Task: estimate the DFT-HSE06 result for Ti4NiZn in P4/mmm, No. 123 (remark: doubtful: it includes the strain energy of another functional's geometry).
Answer: E_form -0.22 eV/atom

Task: estimate the DFT-r2SCAN result for BeCdSn4Zn2Te8 in P-1 (remark: doubtful: it includes the strain energy of another functional's geometry).
Answer: E_form -0.18 eV/atom